DFT results

The reaction N-H* + SiH3(NSi2H6) → N-SiH2(NSi2H6)* + H2 on amorphous Si$_3$N$_4$ surface with 4.3 NH$_2$ nm⁻² and 4.3 NH nm⁻² (supercell area of 1.16 nm²) was studied in HSE06-D3(BJ)//r²SCAN+rVV10 (remark: not checked against measurements; its edge-sharing tetrahedra may be unusually reactive; one patch of a glass that a learned potential made; the slab has a lower form), where its E(adsorbed products) − E(separated reactants) equals -1.19 eV, its E(separated products) − E(separated reactants) equals -1.08 eV and its energy required to desorb the gaseous product equals 0.11 eV.

The etch step *Zr + *OH + HCl(g) + H2O(g) → *Zr-Cl + H2O(g) + H2O(g) (HCl turning OH into H2O, with H2O as the proton's relay) on hydroxylated monoclinic ZrO$_2$ ($\bar{1}$11) slab, 4.5 bridging OH per nm² (cell area 1.33 nm²) was studied in r²SCAN+rVV10 (remark: not checked against measurements), where its energy of reaction between the separated reactants and the separated products equals -0.30 eV, its overall reaction energy at the most favorable site found, separated reactants to separated products equals -0.64 eV and its ΔE from separated reactants to adsorbed products, prior to desorption equals -2.72 eV.

Within ωB97M-V//r²SCAN+rVV10, the reaction Zr* + 4 F* + 3 Hhfac(g) → Zr vacancy + ZrF(hfac)3(g) + 3 HF(g) at a top Zr atom (originally bonded to 6 F) on β-ZrF$_4$($\bar{1}$11) slab (cell area 1.80 nm²) (remark: r2SCAN+rVV10 missed its lab check on which materials etch) is found to have a net reaction energy per atom removed of 2.10 eV.

Within optB88-vdW//rev-vdW-DF2, *HCOOH → *HCOO + *H on CO*-precovered Rh(111), 6.0 CO* nm⁻² (A = 1.01 nm²) (remark: the same calculation in rev-vdW-DF2 missed its lab check on clean surfaces' barriers) is found to have a transition-state energy relative to the adsorbed reactant of 0.61 eV and an E$_a$,rev (from separately adsorbed products) of 0.98 eV.

A Cl atom (bonded to Ta; Cl-Ta 2.26 Å; one of 2 alike) of intact adsorbed TaCl5 on Mo(110), with half a layer of O in threefold hollows (2×1) (coverage 0.89 per nm²) was studied in PBEsol ΔSCF on r²SCAN+rVV10 geometries (remark: not checked against measurements; at best metastable, as a reacted form is lower), where its Cl 2p3/2 BE shift (adsorbate-free surface's work function added, ref. Ta-bound Cl in TaCl$_5$ gas, 2.32 Å from its non-H neighbor) equals -1.49 eV.

Li$_5$Tl$_2$ (R$\bar{3}$m, rhombohedral) (r2SCAN-relaxed structure) was studied in PBEsol, where its ⟨v$_F$⟩ equals 8.34 ×10⁵ m/s.

Within ωB97M(2)//PBE0-D3(BJ), the gas-phase reaction GaEt3 → GaEt2 + Et (remark: not checked against measurements) is found to have a reaction enthalpy for bond cleavage at 298 K of 298.5 kJ/mol.

Within RPBE ΔSCF on r²SCAN+rVV10 geometries, a C atom (bonded to 2 H and C, and to Ru of the surface) of intact adsorbed GaEt3 on clean RuAl(110) surface (coverage 1.00 × 10¹⁴ cm⁻²) (remark: its lab check passed, but had no case like this; partly dissociated, with a bond stretched by over 18%; at best metastable, as a reacted form is lower) is found to have an E$_B$(C 1s) (E$_F$ = 0, calibrated to one experimental line) of 283.86 eV.